First-principles data

Task: estimate the r2SCAN+rVV10 result for the reaction Si-H + HF → Si-F + H2 of one molecule with one Si-H bond in amorphous Si52N56H16 (a model of Si-rich SiN:H at 13 at.% H concentration) (at one 1.47 Å bond picked as typical, with the attacked Si bonded to 1 H and 3 N, and the leaving H to 1 Si, in the product) (remark: the glass is a bond-switching model).
Answer: Si···F separation of the attacked centre and the guest molecule's F 1.59 Å

Task: estimate the r2SCAN+rVV10 result for the reaction Si-CH3 + HF → Si-F + CH4 of one molecule with one Si-CH3 bond in amorphous SiC:H with a hydrogen content of 42 at.% (simulation cell Si40C44H60) (at one 1.88 Å bond picked for a low transition state, with the attacked Si bonded to 2 C and 2 Si, and the leaving C to 3 H and 1 Si at angles of 108°, 109° and 114° to the bond, in the product) (remark: the glass is a bond-switching model).
Answer: Si···F separation of the attacked centre and the guest molecule's F 1.64 Å